Within PBE, TeMoO6 (space group Pmm2) (at 3 GPa) is found to have a distance from Te to its farthest first-shell neighbor of 1.930 Å and a ΔV/V_0 of -1.978 %. Within PBEsol, CdHg₂Te₃ (space group Imm2) is found to have a distance from Te to its farthest first-shell neighbor of 2.823 Å. Within PBEsol, ordered AgInSe₀.₅Te₁.₅ (space group C2) (+1.2% (001) biaxial strain) is found to have a distance from Te to its farthest first-shell neighbor of 2.810 Å and an ε_⊥ (normal to the (001) plane) of -1.471 %. hafnium pentatelluride (space group Cmcm) was studied in PBE+D3(BJ), where its distance from Te to its farthest first-shell neighbor equals 3.491 Å. ordered MoS₁.₂₅Te₀.₇₅ (space group Pm) (+3% [010] uniaxial strain) was studied in PBE+D3(BJ), where its distance from Te to its farthest first-shell neighbor equals 2.715 Å and its average lateral strain equals -0.575 %. ordered PtS₀.₇₅SeTe₀.₂₅ (space group Pm) (-1% (001) biaxial strain) was studied in rev-vdW-DF2, where its distance from Te to its farthest first-shell neighbor equals 3.274 Å and its ε_⊥ (normal to the (001) plane) equals 0.941 %. diantimony tritelluride (space group Pnma) (+3% (100) biaxial strain) was studied in PBE+D3(BJ), where its distance from Te to its farthest first-shell neighbor equals 3.376 Å and its ε_⊥ (normal to the (100) plane) equals -2.954 %. Within r2SCAN, ordered GeSe₀.₅Te₀.₅ (space group Cm) (+0.75% [010] uniaxial strain) is found to have a distance from Te to its farthest first-shell neighbor of 3.412 Å and an average lateral strain of -0.311 %. Cd₆Se₅Te (space group Cm) (+1.6% (100) biaxial strain) was studied in LDA, where its distance from Te to its farthest first-shell neighbor equals 2.783 Å and its ε_⊥ (normal to the (100) plane) equals -1.807 %. ordered Sb₂Se₁.₅Te₁.₅ (space group C2/m) (at 6 GPa) was studied in PBE+D3(BJ), where its distance from Te to its farthest first-shell neighbor equals 3.004 Å and its ΔV/V_0 equals -10.66 %. Within r2SCAN, Hf2Sn2S7Te (space group Cm) (at 4 GPa) is found to have a distance from Te to its farthest first-shell neighbor of 2.902 Å and a ΔV/V_0 of -7.698 %. Within r2SCAN+D3(BJ), Td-tungsten(IV) telluride (-2.4% (001) biaxial strain) is found to have a distance from Te to its farthest first-shell neighbor of 2.796 Å and an ε_⊥ (normal to the (001) plane) of 2.059 %.